DFT results

When Al3B2P3Sb2 (R3m) is calculated with GGA-PBEsol, the lowest ω_opt(Γ) (< 0 if imaginary) is 39.56 1/cm.

We ran r2SCAN+SOC on Rh2SiTi (Fmmm) and found that its DOS within ~0.4 eV of EF is 0.479 states/eV per atom.

We ran r²SCAN on HfIr5Al4 (P4/mmm) and found that its cell volume per atom is 14 Å³ per atom.

We ran r²SCAN on ordered CaHf0.5Zr0.5P2 (P2/m) and found that its unit-cell edge length a is 6.661 angstrom, its b is 3.844 angstrom, its lattice constant c is 6.960 angstrom, its mass per unit volume is 4.657 g cm⁻³, its average distance from each atom to its closest neighbor is 2.712 angstrom and its conventional unit cell angle β is 108.6 deg.

When C5Ge3Ti2 (R3m) is calculated with PET-OMAD-S (machine-learned potential) (remark: without LO-TO splitting), the highest-frequency Γ mode without LO–TO splitting is 731 1/cm.

When GaIr3 (P4/mmm) is calculated with GGA-PBEsol, the formation energy from the elements is -0.1 eV/atom.

We ran HSE on MgS2Se4Sr5 (C2/m) (remark: doubtful: it includes the strain energy of another functional's geometry) and found that its alloy formation enthalpy from the C2/m parent compounds Sr5MgS6 and Sr5MgSe6 is 6.929 meV per atom.

When BiCa4ClTe2 (I4/mmm) is calculated with GGA-PBEsol, the formation energy from the elements is -1.5 eV/atom.